{"formula": "β-Ge3N4", "case": "biaxially strained by +3% in the (0001) plane", "xc": "r2SCAN+D3(BJ)", "calculated smallest direct gap [eV]": 1.969}
{"formula": "WTcO6", "sg": "P4/mmm, No. 123", "xc": "PET-OMat-S (machine-learned potential)", "volume per atom [Å3/atom]": 13.8}